r²SCAN run on Ca8AuBi5 (space group I-4), neutral Bi-on-Ca antisite defect (Bi_Ca) (site 2 of 2), calculated in a cell of 28 atoms finished: calculated E_gap (HOMO-LUMO) = 0.170 eV
HSEsol run on HfSnSe4 (space group P-3m1), V substituting for Sn, 1 in 6 (remark: doubtful) finished: calculated E_gap (HOMO-LUMO) = 0.129 eV, net magnetic moment of the simulation cell (spin only) = 1 Bohr magnetons
HSE06 run on SnGe4Si7 (space group P3m1), neutral Sn interstitial (Sn_i), calculated in a cell of 36 atoms finished: calculated E_gap (HOMO-LUMO) = 0.000 eV
HSE06+D3(BJ) run on InAsS3 (space group Pnma), Si substituting for As, 1 in 8 finished: calculated E_gap (HOMO-LUMO) = 0.000 eV